DFT results

With r2SCAN+rVV10, we obtain for Bi$_2$Sn$_2$Ba (space group No. 166) an average Bader volume of Ba of 30.6 Å3, an average Bader volume of Sn of 30.0 Å3 and an average Bader volume of Bi of 43.7 Å3.
With r2SCAN meta-GGA, we obtain for copper germanate (CuGeO$_3$) (space group No. 14) an effective mass of holes in the b direction of 4.6 m_0, a m$_h$* (⊥ ab plane) of 5.1 m_0 and an a-axis hole mass m$_h$,a of 26 m_0.
With r2SCAN meta-GGA, we obtain for strontium aluminum tantalate (Sr$_2$AlTaO$_6$) (space group No. 123) a shortest Al–O distance of 1.95 Å, a shortest Ta–O distance of 1.96 Å and a shortest Sr–O distance of 2.59 Å.
Calculations on PdZr$_2$As$_2$ (space group No. 194) with r2SCAN meta-GGA yield an elastic stiffness constant C$_{11}$ of 228 GPa, an elastic stiffness constant C$_{12}$ of 149 GPa, an elastic stiffness constant C$_{13}$ of 97.0 GPa, an elastic stiffness constant C$_{33}$ of 163 GPa and an elastic stiffness constant C$_{44}$ of 71.8 GPa.
Calculations on Na$_2$Mg(SO$_4$)$_2$·16H$_2$O (space group No. 2) with r2SCAN+rVV10 yield a shortest H–O distance of 0.97 Å, a shortest S–O distance of 1.48 Å, a shortest Mg–O distance of 2.04 Å and a shortest Na–O distance of 2.34 Å.
Calculations on magnesium orthotitanate (Mg$_2$TiO$_4$) (space group No. 5) with r2SCAN meta-GGA yield an electron DOS effective mass of 6.5 m_0, a 300 K effective density of conduction-band states N$_C$ of 4.1e+20 cm^-3, an energy of the next conduction band above the lowest one of 0.01 eV, an effective mass (holes) of 9.2 m_0, a valence-band density-of-states effective mass of 12 m_0 and an effective density of states in the valence band at 300 K of 1.1e+21 cm^-3.
Calculations on VScMgS$_4$ (space group No. 74) with r2SCAN shifted to the HSE06 gap yield a n$_∞$ of 2.43, an ε$_∞$ of 5.92, a refractive index n (λ = 589 nm) of 2.74, an optical birefringence (λ → ∞) of 0.139, a refractive-index anisotropy at 589 nm of 0.331 and a direct optical absorption onset E$_{onset}$ at 1 μm⁻¹ of 2.02 eV.
Calculations on LaCa$_6$Te$_8$ (space group No. 225) with r2SCAN+rVV10 yield an absorptive part of the interband relative permittivity at 0.5 eV of 14, an absorptive part of the interband relative permittivity at 0.75 eV of 3.6, an absorptive part of the interband relative permittivity at 1 eV of 2.7, an absorptive part of the interband relative permittivity at 1.25 eV of 0.87, an absorptive part of the interband relative permittivity at 1.5 eV of 0.15 and an absorptive part of the interband relative permittivity at 2 eV of 0.03.
With r2SCAN+rVV10, we obtain for C9H13Cl2N3O4PtS (space group P-1) a cohesive energy E$_c$ including the spin-orbit interaction of 4.39 eV atom⁻¹.
With r2SCAN+rVV10, we obtain for Sb-121 Mossbauer data on InPbSbBr$_6$ (space group No. 163) a Sb Mössbauer isomer shift with respect to InSb of -9.70 mm/s, a signed quadrupole coupling constant (QCC) of Sb of -0.22 mm/s, an electric field gradient V$_{zz}$ at Sb of 0.50 ×10²¹ V/m² and an asymmetry parameter of the electric field gradient at Sb of 0.00.
With r2SCAN meta-GGA, we obtain for Fe$_4$ScP$_2$ (space group No. 136) a 3d-projected electron count per Sc site in the occupied bands of 2.0, a centre of gravity of the occupied Sc 3d states with respect to the Fermi energy of -2.48 eV, a 3d-projected electron count per Fe site in the occupied bands of 6.8, a centre of gravity of the occupied Fe 3d states with respect to the Fermi energy of -2.84 eV, a 3p-projected electron count per P site in the occupied bands of 4.0 and a centre of gravity of the occupied P 3p states with respect to the Fermi energy of -4.96 eV.
With r2SCAN meta-GGA, we obtain for PdHf$_4$C$_3$ (space group No. 166) a worst-axis ρ$_{0λ}$ of 33.6 ×10⁻¹⁶ Ω m².